{"compound": "TaNbN", "space_group": "P3m1, #156", "system": "neutral V_N, 27-atom cell", "method": "DFT-PBEsol", "average outward displacement of the defect's nearest neighbors [Å]": 0.014, "maximum host-atom displacement Δr_max [Å]": 0.040}
{"compound": "Fe3Cu", "space_group": "Pm-3m, #221", "method": "DFT-PBEsol", "remark": "doubtful", "mixing energy relative to Fe and Cu in the Fm-3m structure [meV per atom]": 86.44}
{"compound": "CoRu", "space_group": "Cmcm, #63", "method": "optB86b-vdW", "near-Fermi-level density of states (DOS, window half-width ≈ 0.2 eV) [states/eV per atom]": 1.288, "mean Fermi speed [10⁵ m/s]": 2.539}
{"compound": "GaAl4PAs4", "space_group": "R3m", "system": "(11-20) surface, 6.0 Å film", "method": "DFT-PBE", "theoretical smallest direct gap [eV]": 0.409}
{"compound": "CaCo2As2", "system": "(101) film, about 7 Å thick (on the ordered crystal's own axes)", "method": "DFT-PBEsol", "near-Fermi-level density of states (DOS, window half-width ≈ 0.2 eV) [states/eV per atom]": 0.607, "max. atomic spin moment m_s [μ_B]": 0.000}
{"compound": "ZrAl3 (zirconium trialuminide)", "system": "(100) thin film, about 8 Å thick, with Ag for the outermost Al", "method": "DFT-PBE", "workfunction [eV]": 3.96}
{"compound": "Bi3SbSeTe5(010)", "space_group": "Cm, #8", "system": "8.6 Å film", "method": "PBEsol+D3", "remark": "doubtful: it includes the strain energy of another functional's geometry", "specific surface energy [J/m^2]": 0.65}
{"compound": "SnPtS2Se2", "space_group": "P2/m", "system": "sheet, 1 layer", "method": "DFT (LDA)", "CBM effective mass [mₑ]": 0.45}